hybrid DFT (HSE06) gives titanium substituting for lanthanum in LaAlB2O6 (space group R-3, No. 148) (1-in-4 replacement) a theoretical gap between filled and empty levels of 3.286 eV, a net spin moment of the cell of 1 μB and a largest spin moment on one atom of 0.922 μB.